Q: What does ωB97M-V/SMD//B3LYP-D4 give for Ge–H bond oxidation in GeH(GeH3)(OH)-H (germanium cluster model) by aqueous H2O2 (oxidation by a one-step mechanism, 1 mol dm⁻³ etchant, 3 explicit water molecules added) (remark: this method missed its lab check; probably too high, as this functional overestimates saddles with a long O-O bond)?
A: The electronic energy of the transition state relative to the separated reactants (Ge-O forms, H-O forms, Ge-H breaks, O-O breaks and 4 H transfers) is 112.5 kJ/mol.

Task: estimate the ωB97M-V/SMD//B3LYP-D4 result for the aqueous oxidation of the Si-B bond of SiH2(OH)-BH3⁻ (a cluster model of boron-doped silicon) by H2O2 (oxidation by a one-step mechanism, 1 mol dm⁻³ etchant, 3 explicit water molecules added) (remark: this method missed its lab check; probably too high, as this functional overestimates saddles with a long O-O bond).
Answer: electronic energy of the transition state relative to the separated reactants (Si-O forms, B-O forms, Si-B breaks, O-O breaks and H transfer) 88.4 kJ/mol

Task: estimate the ωB97M-V/SMD//B3LYP-D4 result for Ge–H bond oxidation in Ge(GeH3)(OH)2-H (germanium cluster model) by aqueous H2O2 (oxidation by a one-step mechanism, 1 mol dm⁻³ etchant, 3 explicit water molecules added) (remark: this method missed its lab check; probably too high, as this functional overestimates saddles with a long O-O bond).
Answer: electronic energy of the transition state relative to the separated reactants (Ge-O forms, H-O forms, Ge-H breaks, O-O breaks and 4 H transfers) 111.4 kJ/mol

Q: What does ωB97M-V/SMD//B3LYP-D4 give for the aqueous oxidation of the Ge-Ge bond of GeH3-GeH3 (a cluster model of germanium) by peracetic acid (oxidation by a one-step mechanism, 1 mol dm⁻³ etchant, 3 explicit water molecules added) (remark: this method missed its lab check; probably too high, as this functional overestimates saddles with a long O-O bond)?
A: The electronic energy of the transition state relative to the separated reactants (2 Ge-O bonds form, Ge-Ge breaks and O-O breaks) is 110.5 kJ/mol.

Task: estimate the ωB97M-V/SMD//B3LYP-D4 result for the oxidative reaction of H2SO5 with the Si–H bond of the silicon model cluster SiH(SiH3)2–H in aqueous medium (+3 explicit H2O, [preassociated etchant] = 1 M, one-step oxidation) (remark: this method missed its lab check; probably too high, as this functional overestimates saddles with a long O-O bond).
Answer: electronic energy of the transition state relative to the separated reactants (Si-O forms, H-O forms, Si-H breaks, O-O breaks and H transfer) 101.8 kJ/mol

Q: What does ωB97M-V/SMD//B3LYP-D4 give for the aqueous oxidation of the Ge-H bond of Ge(GeH3)2(SiH3)-H (a cluster model of SiGe) by peracetic acid (3 further explicit waters, etchant at 1 mol/L, one-step oxidation) (remark: this method missed its lab check; probably too high, as this functional overestimates saddles with a long O-O bond)?
A: The electronic energy of the transition state relative to the separated reactants (Ge-O forms, H-O forms, Ge-H breaks and O-O breaks) is 72.4 kJ/mol.

Task: estimate the ωB97M-V/SMD//B3LYP-D4 result for the acid hydrolysis of the Si–F bond in Si(SiH3)3–F (a cluster model of halogen-etched silicon) by H3O⁺ in aqueous solution (extra explicit H2O: 3, etchant: 1 mol/L, pathway: direct, no adduct) (remark: this method missed its lab check; no saddle was found, so a constrained structure stands in for it; a structure keeps a stray imaginary mode; probably too high, as the hydronium must stay beside the bond).
Answer: electronic energy of the transition state relative to the separated reactants (Si-O forms, Si-F breaks and 2 H transfers) 33.6 kJ/mol

Task: estimate the ωB97M-V/SMD//B3LYP-D4 result for wet-chemical oxidation of the Ge–Ge bond in the germanium model GeH2(GeH3)-GeH3 with aqueous H2SO5 as the oxidant (+3 explicit H2O, [preassociated etchant] = 1 M, one-step oxidation) (remark: this method missed its lab check; probably too high, as this functional overestimates saddles with a long O-O bond).
Answer: electronic energy of the transition state relative to the separated reactants (2 Ge-O bonds form, Ge-Ge breaks and O-O breaks) 96.7 kJ/mol

Q: What does ωB97M-V/SMD//B3LYP-D4 give for the aqueous Ge(SiH3)2(OH)-SiH3 + HF2⁻ reaction (Ge–Si cleavage, SiGe cluster model) (extra explicit H2O: 3, etchant: 1 mol/L, pathway: direct, no adduct) (remark: this method missed its lab check; a structure keeps a stray imaginary mode)?
A: The electronic energy of the transition state relative to the separated reactants (Ge-F forms, Ge-Si breaks and 2 H transfers) is 88.5 kJ/mol.

Q: What does ωB97M-V/SMD//B3LYP-D4 give for the Ge(GeH3)2(OH)-GeH3 + CH3COOOH reaction (aqueous Ge-Ge oxidation, cluster model of Ge) (oxidation by a one-step mechanism, 1 mol dm⁻³ etchant, 3 explicit water molecules added) (remark: this method missed its lab check; probably too high, as this functional overestimates saddles with a long O-O bond)?
A: The electronic energy of the transition state relative to the separated reactants (3 Ge-O bonds form, Ge-Ge breaks and O-O breaks) is 73.8 kJ/mol.

Q: What does ωB97M-V/SMD//B3LYP-D4 give for the aqueous Ge–Sn oxidation reaction between H2O2 and the GeH2(OH)–SnH3 molecular cluster model of GeSn (oxidation by a one-step mechanism, 1 mol dm⁻³ etchant, 3 explicit water molecules added) (remark: this method missed its lab check; probably too high, as this functional overestimates saddles with a long O-O bond)?
A: The electronic energy of the transition state relative to the separated reactants (Ge-O forms, Sn-O forms, Ge-Sn breaks, O-O breaks and 2 H transfers) is 99.5 kJ/mol.

Q: What does ωB97M-V/SMD//B3LYP-D4 give for the aqueous oxidation of the Ge-Ge bond of Ge(SiH3)2(OH)-GeH3 (a cluster model of SiGe) by peracetic acid (oxidation by a one-step mechanism, 1 mol dm⁻³ etchant, 3 explicit water molecules added) (remark: this method missed its lab check; probably too high, as this functional overestimates saddles with a long O-O bond)?
A: The electronic energy of the transition state relative to the separated reactants (3 Ge-O bonds form, Ge-Ge breaks and O-O breaks) is 71.9 kJ/mol.